First-principles data

When an In atom (bonded to 6 O; 3.66 Å from the defect) at an O vacancy holding one H (charge +1; as H on metal; the missing O was bonded to 2 In and 1 Zn; nearest metals In at 1.9 Å, In at 2.0 Å, In at 3.2 Å, Zn at 3.4 Å and In at 3.4 Å) in amorphous InGaZnO4 of low density (5.53 g/cm³) is calculated with r²SCAN (remark: not checked against measurements; a learned potential made the glass; includes a lasting rearrangement of the glass; without the cell's charged background, about 0.2 eV higher per unit of positive charge; with the core hole its sign may differ), the initial-state In 1s core-level shift (CLS) from the mean In binding energy in the defect-free film is -0.64 eV and the defect-induced initial-state shift in the In 1s binding energy of the same atom is -0.23 eV.